| Formula | Symmetry | Case | Theory | Remark | Result |
|---|---|---|---|---|---|
| cesium potassium thallium fluoride CsK2TlF4 | Cm, #8 | - | rev-vdW-DF2 | doubtful: it includes the strain energy of another functional's geometry | formation energy referenced to the R3m phases of Cs3TlF4 and K3TlF4 38.70 meV/atom |
| BaAu2O2 | I41/amd | - | DFT-PBEsol | - | bulk modulus B0 70 GPa |
| MgHfZn2 intermetallic | Fm-3m, #225 | - | MACE-MPA-0 (machine-learned potential) | - | E_form -0.13 eV per atom |
| V2WTi2 intermetallic | R-3m, #166 | - | DFT (LDA) | - | N(E) within ~0.2 eV of EF 1.520 states/eV per atom |
| TaIr5 | Cmmm | - | DFT-HSE06 | - | lowest zone-center optical phonon frequency (negative if imaginary) 116.2 cm-1 |
| Ba2OsBiO6 | R-3 | at 3 GPa | DFT-HSE06 | not the ground state | lowest zone-center optical phonon frequency (negative if imaginary) 36.26 cm-1 |
| Cs2KInBrCl3 | Pm, #6 | - | DFT-PBEsol | - | highest Γ-point phonon frequency of the simulation cell 134.3 cm-1; formation energy referenced to the P2/m phases of Cs2KInBr4 and Cs2KInCl4 3.817 meV/atom |
| magnesium mercury oxide MgHg3O4 | P-4m2, #115 | - | DFT-PBEsol | - | E_form -0.83 eV per atom |